Calculated properties

Formula & Space group & System & Functional & Remark & Result \\
\hline
InGa$_{2}$Te$_{2}$Se & Cm, monoclinic & - & HSE06+D3 & - & lattice constant a 17.76 Å; lattice constant b 4.068 Å; lattice constant c 10.87 Å; density 5.244 g/cm³; mean distance to the nearest neighbour 2.573 Å; β of the conventional cell 108.4 ° \\
BaV3O8 & R-3 & Cl substituting for O (3-fold site), 1 in 24 & DFT (PBEsol) & - & lattice constant a 5.051 Å; lattice constant c 22.39 Å; mean distance from the doped site to its 2 nearest neighbours 2.407 Å; change in volume per atom 6.019 % \\
K2CoF2Br2 & C2/m & - & DFT (r2SCAN) & - & lattice constant a 12.58 Å; lattice constant b 3.992 Å; lattice constant c 7.364 Å; β of the conventional cell 121.6 ° \\
marcasite-type RuN$_{2}$ & - & carbon-on-nitrogen substitution, x_C = 25% & DFT (r2SCAN) & - & lattice constant a 4.047 Å; lattice constant b 4.837 Å; lattice constant c 2.777 Å; mean distance from the doped site to its nearest neighbour 1.318 Å; change in volume per atom 0.233 % \\
K$_{2}$CdSnS$_{4}$ & C2, monoclinic & iodine-on-sulfur substitution (site 2 of 2), x_I = 4.17% & hybrid DFT (HSE06) & - & lattice constant a 9.767 Å; lattice constant b 9.270 Å; lattice constant c 7.149 Å; mean distance from the doped site to its 2 nearest neighbours 3.060 Å; change in volume per atom 2.183 % \\
Ru$_{2}$CoCu$_{2}$Al$_{5}$ & P4mm, tetragonal & - & DFT (r2SCAN) & - & lattice constant a 2.968 Å; lattice constant c 14.53 Å \\
TiRhPtPd & P$\bar{1}$, triclinic & - & DFT (r2SCAN) & - & lattice constant a 3.822 Å; lattice constant b 3.868 Å; lattice constant c 3.933 Å; density 12.91 g/cm³; mean distance to the nearest neighbour 2.719 Å; mean distance from Pd to its 12 nearest neighbours 2.740 Å \\
Zr$_{4}$C$_{2}$AsSe & P$\bar{6}$m2, hexagonal & - & DFT (r2SCAN) & - & lattice constant a 3.482 Å; lattice constant c 12.56 Å; density 6.832 g/cm³; mean distance to the nearest neighbour 2.458 Å; mean distance from As to its 6 nearest neighbours 2.751 Å \\
Co4Al3Ge & Pmmm & - & DFT (r2SCAN) & - & lattice constant a 2.848 Å; lattice constant b 4.010 Å; lattice constant c 8.015 Å \\
Bi$_{4}$P$_{3}$Se & Pm, monoclinic & - & DFT (PBEsol) & doubtful & lattice constant a 7.237 Å; lattice constant c 7.391 Å \\
CrMn2Al & P4/mmm & - & DFT (r2SCAN) & doubtful & lattice constant a 3.107 Å; lattice constant c 5.948 Å \\
Mn$_{7}$PdN$_{2}$ & P4/mmm, tetragonal & sulfur-on-nitrogen substitution, 1/8 substitution & DFT (r2SCAN) & - & lattice constant a 4.049 Å; lattice constant c 8.068 Å; mean distance from the doped site to its 6 nearest neighbours 2.196 Å; change in volume per atom 3.834 % \\
TiRhCo$_{2}$ & P4/mmm, tetragonal & gold-on-rhodium substitution, 1/8 substitution & DFT (r2SCAN) & - & lattice constant a 3.654 Å; lattice constant c 3.654 Å; mean distance from the doped site to its 12 nearest neighbours 2.616 Å; change in volume per atom 0.795 % \\
Zr$_{3}$GaO & Cmcm, orthorhombic & - & DFT (r2SCAN) & - & lattice constant a 3.484 Å; lattice constant b 11.17 Å; lattice constant c 8.709 Å \\
NbRhAl$_{2}$ & P4/mmm, tetragonal & - & DFT (r2SCAN) & - & lattice constant a 2.941 Å; lattice constant c 6.900 Å; density 6.951 g/cm³; mean distance to the nearest neighbour 2.633 Å; shortest distance between two atoms 2.557 Å \\
RhAl3 & P42/mnm & Ir substituting for Rh, 1 in 8 & DFT (r2SCAN) & - & lattice constant a 6.523 Å; lattice constant c 6.364 Å; mean distance from the doped site to its 9 nearest neighbours 2.537 Å; change in volume per atom 0.223 % \\